DFT results

formula	symmetry	case	method	remark	result
zinc oxide	#186	WZ, (0001)[1-100] shear loading, other σij = 0	DFT (PBEsol)	-	true shear stress (at 1.4% shear strain) 0.51 GPa; true shear stress (at 3.5% shear strain) 1.26 GPa; true shear stress (at 7% shear strain) 2.49 GPa; true shear stress (at 10.5% shear strain) 3.65 GPa; true shear stress (at 14% shear strain) 4.73 GPa; true shear stress (at 17.5% shear strain) 5.68 GPa
O on As's site with added H near the interface of Al2O3 on As-terminated In0.5Ga0.5As(001)	-	at a depth of 4.4 Å in In0.5Ga0.5As, measured from interface 1 between its upper As-terminated (001) face and Al2O3	HSE06 hybrid DFT	one site in one model	net spin moment (charge state 0) 0.00 μB
cobalt disilicide	#225	manganese-for-silicon substitution (Mn_Si)	r²SCAN + defect scattering theory	not checked against measurements; it's magnetic in only some functionals	residual resistivity in the dilute limit 16.7 μΩ cm per at.%
gas-phase reaction W(tBu)F5 → WF5 + tBu	-	-	a collision-limit estimate on r²SCAN-D4//PBE0-D3(BJ)	not checked against measurements	log10 of an upper bound on the high-pressure rate constant in s⁻¹ (200 °C) 1.5; log10 of an upper bound on the high-pressure rate constant in s⁻¹ (300 °C) 4.9; log10 of an upper bound on the high-pressure rate constant in s⁻¹ (400 °C) 7.2
single C adatom on the bare Ti termination of TiN(111)	-	-	transition-state theory on RPBE with rev-vdW-DF2's prefactor	the same calculation in r2SCAN+rVV10 missed its lab check on barriers; the program warned about an electronic state; the slab's magnetism may be an artefact	rate per path of hopping in the easiest direction (25 °C) 0.0035 s⁻¹; rate per path of hopping in the easiest direction (100 °C) 4.6 s⁻¹; rate per path of hopping in the easiest direction (250 °C) 17000 s⁻¹; rate per path of hopping in the easiest direction (400 °C) 1.6e+06 s⁻¹
OH-covered a-InGaZnO4 with 6.9 OH nm⁻²	-	reaction O-Sn(OMe)3* + H2O → O-Sn(OH)(OMe)2* + MeOH (co-reactant's ligand exchange; following O-H* + Sn(OMe)4 → O-Sn(OMe)3* + MeOH; the grafted Sn is bonded to one O and one OH of the surface), periodic surface cell, 1.16 nm²	RPBE//r²SCAN+rVV10	r2SCAN+rVV10 missed its lab check on barriers; a higher saddle may lie on the way; one patch of a glass that a learned potential made; the barrier may be largely the molecule's release from another site	activation barrier (from the adsorbed state) 0.69 eV; transition-state energy (relative to the separated reactants) 0.42 eV; reverse barrier (from the adsorbed products) 0.70 eV; overall barrier (largest rise from any state to a later one, desorption included) 0.69 eV
interstitial O in amorphous In-Ga-Zn oxide (In:Ga:Zn = 1:4:1)	-	at a site where it rests at charge 0 as a peroxide ion, with O bonded to In at 2.17 Å, In at 2.23 Å, and O bonded to Ga at 1.93 Å, Ga at 2.02 Å	HSE06 (relaxed in HSE06)	a learned potential made the glass; not checked against measurements, and a related check on crystals missed; the RPA puts such levels lower in energy; one site in one model	transition level below conduction band (0/-2) 1.14 eV
BaAl2	Fd-3m	r2SCAN structure	LAK	-	product ρλ of resistivity and mean free path (constant mean free path) 15.1 ×10⁻¹⁶ Ω m²
silicon carbodiimide nitride	#41	oxygen-for-nitrogen substitution (O_N), at the 8b Wyckoff position with 1 C nearest neighbours, average distance 1.21 Å	r²SCAN with HSE06 band edges	a further charge may be stable; this method missed its lab check	highest stable charge 1 e; lowest stable charge -1 e
isolated Co⁰–Se⁰ atom pair	-	lowest-lying state found, measured from the free-atom dissociation limit	scalar-relativistic LDA	not checked against measurements	interaction energy (0.25 Å apart) 9457.1 eV; interaction energy (0.3 Å apart) 6206.6 eV; interaction energy (0.35 Å apart) 4176.0 eV; interaction energy (0.4 Å apart) 2826.9 eV; interaction energy (0.45 Å apart) 1984.3 eV; interaction energy (0.5 Å apart) 1441.6 eV
pristine α-Al2O3(0001)	-	Cl atom (in Cl3Si; bonded to Si, and to Al of the surface) of reacted SiCl4 (split into Cl3Si (on Al and O) and Cl (on Al)), coverage 0.73 × 10¹⁴ cm⁻²	HSE06 ΔSCF on r²SCAN+rVV10 geometries	not checked against measurements; other products may be lower	core-level Cl 2p3/2 binding-energy shift (relative to Cl bonded to Si in gaseous SiCl4) -0.87 eV
the gas-phase dissociative electron attachment e⁻ + Ni(OMe)2 → Ni(OMe) + OCH3⁻	-	-	r²SCAN-D4//ωB97X-D3(BJ)	not checked against measurements	thermochemical threshold energy at 0 K 2.40 eV